Task: estimate the r²SCAN+rVV10 result for t-phase HfO₂ (P42/nmc) with 9.38% Sr (cation-site basis) and 4.69% compensating O vacancies (O-site basis) (stress-free, one quasi-random Hf29Sr3O61 cell) (remark: this method missed its lab check; the polar phase is strongly distorted; the tetragonal cell is distorted, and is tetragonal only on average).
Answer: energy referenced to the polar Pca21 structure -72.8 meV per formula unit

Task: estimate the DFT (PBEsol) result for the tetragonal polymorph of Hf₀.₅Zr₀.₅O₂ (P42/nmc) with germanium replacing 9.38% of the host cations (stress-free, one quasi-random Zr15Hf14Ge3O64 cell) (remark: the same calculation in r2SCAN+rVV10 missed its lab check).
Answer: energy referenced to the polar Pca21 structure -12.4 meV per formula unit

Q: What does r²SCAN+rVV10 give for the P21/c monoclinic phase of Hf₀.₅Zr₀.₅O₂ with In dopants at 18.8% of cation sites and charge-neutralizing O vacancies at 4.69% of sites (stress-free, one quasi-random Hf13Zr13In6O61 cell) (remark: not checked against measurements; the polar phase is strongly distorted; a more distorted form of the stress-free polar phase is lower)?
A: The energy referenced to the polar Pca21 structure is -38.3 meV per formula unit.

Q: What does DFT (r2SCAN) give for t-phase Hf₀.₅Zr₀.₅O₂ (P42/nmc) with 18.8% Y (cation-site basis) and 4.69% compensating O vacancies (O-site basis) (stress-free, one quasi-random Hf13Zr13Y6O61 cell) (remark: the same calculation in r2SCAN+rVV10 missed its lab check; the polar phase is strongly distorted; a more distorted form of the stress-free polar phase is lower; the tetragonal cell is distorted, and is tetragonal only on average; nearer to cubic than to tetragonal)?
A: The energy referenced to the polar Pca21 structure is -69.0 meV per formula unit.

Q: What does r²SCAN+rVV10 give for m-HfO₂ (space group P21/c) with substitutional Ta at 12.5% of cation sites and N at 6.25% of anion sites (stress-free, one quasi-random Hf28Ta4O60N4 cell) (remark: not checked against measurements)?
A: The energy referenced to the polar Pca21 structure is -59.3 meV per formula unit.

Q: What does HSE06 on r²SCAN+rVV10 geometries give for Pbca ZrO₂ with 3.12% Si cation-site substitution and 1.56% uncompensated O-site vacancies (stress-free, one quasi-random Zr31SiO63 cell) (remark: not checked against measurements)?
A: The energy referenced to the polar Pca21 structure is 0.5 meV per formula unit.

Task: estimate the HSE06 on r²SCAN+rVV10 geometries result for tetragonal (P42/nmc) HfO2 with Lu on 12.5% of the cation sites and Ta on 12.5% of the cation sites (stress-free, one quasi-random Hf24Lu4Ta4O64 cell) (remark: the same calculation in r2SCAN+rVV10 missed its lab check).
Answer: energy referenced to the polar Pca21 structure 31.5 meV per formula unit

Task: estimate the HSE06 on r²SCAN+rVV10 geometries result for antipolar orthorhombic (Pbca) ZrO₂ where Nb fills 12.5% and charge-compensating vacancies fill 3.12% of the cation sites (stress-free, one quasi-random Zr27Nb4O64 cell) (remark: not checked against measurements).
Answer: energy referenced to the polar Pca21 structure -7.9 meV per formula unit

Task: estimate the DFT (r2SCAN) result for non-polar orthorhombic (Pbcn) HfO2 with uncompensated vacancies on 6.25% of the O sites (stress-free, Hf32O60 cell) (remark: not checked against measurements).
Answer: energy referenced to the polar Pca21 structure 63.6 meV per formula unit

Task: estimate the HSE06 on r²SCAN+rVV10 geometries result for monoclinic (P21/c) Hf0.5Zr0.5O2 with Y on 6.25% of the cation sites, compensating vacancies on 1.56% of the O sites and uncompensated vacancies on 1.56% of the O sites (stress-free, one quasi-random Hf15Zr15Y2O62 cell) (remark: not checked against measurements; a structure wasn't relaxed in its final electronic state).
Answer: energy referenced to the polar Pca21 structure -50.8 meV per formula unit

Q: What does DFT-LDA give for t-phase ZrO₂ (P42/nmc) with 6.25% Fe (cation-site basis) and 1.56% compensating O vacancies (O-site basis) (stress-free, one quasi-random Zr30Fe2O63 cell) (remark: the same calculation in r2SCAN+rVV10 missed its lab check)?
A: The energy referenced to the polar Pca21 structure is -10.7 meV per formula unit.

Task: estimate the HSE06 on r²SCAN+rVV10 geometries result for monoclinic (P21/c) ZrO2 with Be on 3.12% of the cation sites and compensating vacancies on 1.56% of the O sites (stress-free, one quasi-random Zr31BeO63 cell) (remark: not checked against measurements).
Answer: energy referenced to the polar Pca21 structure -68.6 meV per formula unit

Task: estimate the DFT-LDA result for the tetragonal polymorph of Hf₀.₅Zr₀.₅O₂ (P42/nmc) with cerium replacing 25% of the host cations (stress-free, one quasi-random Hf12Zr12Ce8O64 cell) (remark: the same calculation in r2SCAN+rVV10 missed its lab check).
Answer: energy referenced to the polar Pca21 structure -19.1 meV per formula unit

Task: estimate the DFT (PBEsol) result for tetragonal (P42/nmc) ZrO2 with Si on 6.25% of the cation sites and uncompensated vacancies on 3.12% of the O sites (stress-free, one quasi-random Zr30Si2O62 cell) (remark: the same calculation in r2SCAN+rVV10 missed its lab check).
Answer: energy referenced to the polar Pca21 structure -17.3 meV per formula unit

Q: What does DFT (PBEsol) give for P42/nmc Zr:HfO₂ (25% Zr on the cation sublattice, dopants filling adjacent (100) cation planes in sequence, indexed in the polar-phase cell) (stress-free, Hf24Zr8O64 cell) (remark: the same calculation in r2SCAN+rVV10 missed its lab check)?
A: The energy referenced to the polar Pca21 structure is 63.1 meV per formula unit.

Task: estimate the HSE06 on r²SCAN+rVV10 geometries result for t-phase HfO₂ (P42/nmc) with 3.12% Sr (cation-site basis) and 1.56% compensating O vacancies (O-site basis) (stress-free, one quasi-random Hf31SrO63 cell) (remark: the same calculation in r2SCAN+rVV10 missed its lab check; the tetragonal cell is distorted, and is tetragonal only on average).
Answer: energy referenced to the polar Pca21 structure 38.4 meV per formula unit

Task: estimate the DFT (r2SCAN) result for monoclinic ZrO₂, space group P21/c, with Sc on 6.25% and Nb on 6.25% of cation sites (stress-free, one quasi-random Zr28Sc2Nb2O64 cell) (remark: not checked against measurements).
Answer: energy referenced to the polar Pca21 structure -50.1 meV per formula unit

Task: estimate the DFT (r2SCAN) result for antipolar ZrO₂ (orthorhombic, Pbca, No. 61) with cation-site occupancies of 6.25% La and 6.25% Ga and a compensating O-site vacancy fraction of 3.12% (stress-free, one quasi-random Zr28La2Ga2O62 cell) (remark: not checked against measurements; the polar phase is strongly distorted).
Answer: energy referenced to the polar Pca21 structure 5.0 meV per formula unit

Q: What does DFT (r2SCAN) give for In-substituted Pbca HfO₂ (antipolar orthorhombic), In/(all cations) = 18.8%, compensating O vacancy site fraction = 4.69% (stress-free, one quasi-random Hf26In6O61 cell) (remark: not checked against measurements)?
A: The energy referenced to the polar Pca21 structure is -3.1 meV per formula unit.

Q: What does DFT (r2SCAN) give for Mn-substituted Pbca HfO₂ (antipolar orthorhombic), Mn/(all cations) = 3.12%, compensating O vacancy site fraction = 1.56% (stress-free, one quasi-random Hf31MnO63 cell) (remark: not checked against measurements)?
A: The energy referenced to the polar Pca21 structure is -13.2 meV per formula unit.

Task: estimate the r²SCAN+rVV10 result for antipolar Hf₀.₅Zr₀.₅O₂ (orthorhombic, Pbca, No. 61) with cation-site occupancies of 6.25% Y and 6.25% Sc and a compensating O-site vacancy fraction of 3.12% (stress-free, one quasi-random Hf14Zr14Y2Sc2O62 cell) (remark: not checked against measurements; the polar phase is strongly distorted).
Answer: energy referenced to the polar Pca21 structure -0.7 meV per formula unit

Q: What does HSE06 on r²SCAN+rVV10 geometries give for antipolar Hf₀.₅Zr₀.₅O₂ (orthorhombic, Pbca, No. 61) with cation-site occupancies of 6.25% Al and 6.25% Sc and a compensating O-site vacancy fraction of 3.12% (stress-free, one quasi-random Hf14Zr14Al2Sc2O62 cell) (remark: not checked against measurements; a more distorted form of the stress-free polar phase is lower)?
A: The energy referenced to the polar Pca21 structure is -6.7 meV per formula unit.

Q: What does DFT (PBEsol) give for the antipolar Pbca phase of ZrO₂ with 3.12% of anion sites occupied by N and 1.56% of O sites left vacant for charge compensation (stress-free, Zr32O61N2 cell) (remark: not checked against measurements)?
A: The energy referenced to the polar Pca21 structure is -8.4 meV per formula unit.

Q: What does DFT (r2SCAN) give for m-phase HfO₂ (P21/c), W dopant at 12.5% of cation sites, compensating cation vacancies at 6.25% of cation sites (stress-free, one quasi-random Hf26W4O64 cell) (remark: not checked against measurements)?
A: The energy referenced to the polar Pca21 structure is -59.2 meV per formula unit.

Q: What does HSE06 on r²SCAN+rVV10 geometries give for P21/c HfO₂ co-doped with 6.25% Gd and 3.12% Ti on the cation sublattice, charge-compensated by vacancies on 1.56% of O sites (stress-free, one quasi-random Hf29Gd2TiO63 cell) (remark: not checked against measurements)?
A: The energy referenced to the polar Pca21 structure is -62.5 meV per formula unit.

Q: What does r²SCAN+rVV10 give for (In, Nb)-codoped t-ZrO₂ (P42/nmc) with dopants on 6.25% and 6.25% of cation sites, respectively (stress-free, one quasi-random Zr28In2Nb2O64 cell) (remark: this method missed its lab check)?
A: The energy referenced to the polar Pca21 structure is 27.4 meV per formula unit.

Task: estimate the DFT (PBEsol) result for monoclinic (P21/c) Hf0.5Zr0.5O2 with Er on 18.8% of the cation sites and compensating vacancies on 4.69% of the O sites (stress-free, one quasi-random Hf13Zr13Er6O61 cell) (remark: not checked against measurements; the polar phase is strongly distorted; a more distorted form of the stress-free polar phase is lower).
Answer: energy referenced to the polar Pca21 structure -25.8 meV per formula unit

Task: estimate the HSE06 on r²SCAN+rVV10 geometries result for nonpolar orthorhombic Pbcn HfO₂ co-doped with 6.25% Sc on the cation sublattice and 3.12% F on the anion sublattice (stress-free, one quasi-random Hf30Sc2O62F2 cell) (remark: not checked against measurements).
Answer: energy referenced to the polar Pca21 structure 3.6 meV per formula unit

Q: What does r²SCAN+rVV10 give for monoclinic (P21/c) Hf0.5Zr0.5O2 with Al on 12.5% of the cation sites and Ta on 12.5% of the cation sites (stress-free, one quasi-random Hf12Zr12Al4Ta4O64 cell) (remark: not checked against measurements)?
A: The energy referenced to the polar Pca21 structure is -47.9 meV per formula unit.

Q: What does HSE06 on r²SCAN+rVV10 geometries give for the P21/c monoclinic phase of ZrO₂ with Mn dopants at 9.38% of cation sites and charge-neutralizing O vacancies at 4.69% of sites (stress-free, one quasi-random Zr29Mn3O61 cell) (remark: not checked against measurements; a more distorted form of the stress-free polar phase is lower)?
A: The energy referenced to the polar Pca21 structure is -53.1 meV per formula unit.

Q: What does r²SCAN+rVV10 give for antipolar orthorhombic Pbca Hf₀.₅Zr₀.₅O₂ with a titanium cation fraction of 25% (stress-free, one quasi-random Hf12Zr12Ti8O64 cell) (remark: not checked against measurements)?
A: The energy referenced to the polar Pca21 structure is -7.2 meV per formula unit.

Task: estimate the DFT (PBEsol) result for (Ga, Nb)-codoped t-Hf₀.₅Zr₀.₅O₂ (P42/nmc) with dopants on 12.5% and 12.5% of cation sites, respectively (stress-free, one quasi-random Hf12Zr12Ga4Nb4O64 cell) (remark: the same calculation in r2SCAN+rVV10 missed its lab check; the tetragonal cell is distorted, and is tetragonal only on average).
Answer: energy referenced to the polar Pca21 structure -10.5 meV per formula unit